Computed values

Compound, Symmetry, Case, Functional, Remark, Result
Ti5WRu6 intermetallic, #71, "(001) slab, 19.4 Å film", LDA, -, density of states within about 0.2 eV of the Fermi level 0.620 states/eV per atom
barium magnesium manganese selenide BaMg2MnSe4, #63, "neutral Kr interstitial defect (Kr_i), 32-atom cell, from the pure elements", rMS-RPBEl, doubtful: it includes the strain energy of another functional's geometry, formation energy 3.28 eV
tantalum chromium carbide Ta4CrC4, #87, -, r2SCAN, -, density of states within about 0.4 eV of the Fermi level 0.363 states/eV per atom
LuZnSn2 intermetallic, #129, "(100) slab, 6.4 Å film", vdW-DF2, -, density of states within about 0.2 eV of the Fermi level 0.644 states/eV per atom